{"compound": "added Ni atom in a-TiSi₂O₆", "system": "charge +1, Fermi level at mid-gap, mean over cells' lowest sites", "method": "HSE06 on r2SCAN geometries", "remark": "not checked against measurements; a learned potential made the glass; the glass settled further in some cells", "incorporation energy relative to an isolated Ni atom [eV]": -3.65}